When a Zn atom (neighbours O at 1.87, 1.89, 2.09 and 2.12 Å; nearest metal In at 2.93 Å; 2.89 Å from the defect) at interstitial H (charge +1; as a hydroxyl; nearest metals In at 2.8 Å, Zn at 2.9 Å, In at 3.0 Å, Zn at 3.0 Å and In at 3.1 Å) in amorphous InGaZnO4 of low density (5.24 g/cm³) is calculated with r²SCAN (remark: such values missed their lab check; a learned potential made the glass; includes a lasting rearrangement of the glass; the sign means little, as η is near 1), the C_Q(⁶⁷Zn) is -31.4 MHz and the quadrupole asymmetry parameter η is 0.90.